Simulation summary

compound, space group, case, theory, remark, result
Ca2 La1 Ni1 Sr1, No. 123, ε_biax = -1.5% in the (100) plane, HSE06, -, lowest optical phonon frequency at Γ (imaginary shown as negative) 54.21 cm⁻¹
Heusler MnCo2Sb, No. 225, -, r2SCAN, without LO-TO splitting, maximum zone-center phonon frequency (no LO-TO splitting) 240 cm⁻¹
CdHg5S4Te2, P3m1, +1% uniaxial strain along [11-20], Stillinger-Weber (force field), without LO-TO splitting, maximum zone-center phonon frequency (no LO-TO splitting) 355 cm⁻¹
Al1 Cu1 Ni1 Zr1, No. 216, -, HSE06, -, calculated bandgap energy 0.00 eV